Computed values

r2SCAN+rVV10 gives a polar o-phase (Pca21) ZrO2 (101) film with 8 layers of metal ions and vacuum on both sides (polar axis [001], clean surfaces, cell relaxed in plane, unrelaxed areas, surfaces named by the polarization before relaxation) (remark: not checked against measurements; the film left that phase as it relaxed, and what it became depends on the search) a spacing between cation layers 1 and 2 (counted from the polarization's positive face) of 1.623 Å, a spacing between cation layers 2 and 3 (counted from the polarization's positive face) of 1.868 Å, a spacing between cation layers 3 and 4 (counted from the polarization's positive face) of 1.963 Å, a spacing between cation layers 4 and 5 (counted from the polarization's positive face) of 1.783 Å, a spacing between cation layers 5 and 6 (counted from the polarization's positive face) of 1.926 Å and a spacing between cation layers 6 and 7 (counted from the polarization's positive face) of 2.017 Å.
r2SCAN+rVV10 gives a freestanding (101)-oriented tetragonal HfO2 (P42/nmc) thin film with a thickness of 5 cation layers (reference cell for hkl: 3.6 × 3.6 × 5.2 Å, adsorbate loading per face: 4 HF per 45 Å²) (remark: not checked against measurements; it may have no barrier to the lower form; sensitive to the arrangement of H; only metastable) a spacing between cation layers 1 and 2 (counted from the face with the higher vacuum level) of 2.983 Å, a spacing between cation layers 2 and 3 (counted from the face with the higher vacuum level) of 2.959 Å, a spacing between cation layers 3 and 4 (counted from the face with the higher vacuum level) of 2.962 Å and a spacing between cation layers 4 and 5 (counted from the face with the higher vacuum level) of 2.984 Å.
r2SCAN+rVV10 gives a polar o-phase (Pca21) Hf0.5Zr0.5O2 (001) film with 6 layers of metal ions and vacuum on both sides (polar axis along c, alternating Hf/Zr layers, 1 F⁻ added to the positive face and 1 F substituted for O on the negative face per 1×2 cell (53 Å²)) (remark: not checked against measurements) a spacing between cation layers 1 and 2 (counted from the polarization's positive face) of 2.473 Å, a spacing between cation layers 2 and 3 (counted from the polarization's positive face) of 2.567 Å, a spacing between cation layers 3 and 4 (counted from the polarization's positive face) of 2.538 Å, a spacing between cation layers 4 and 5 (counted from the polarization's positive face) of 2.574 Å and a spacing between cation layers 5 and 6 (counted from the polarization's positive face) of 2.551 Å.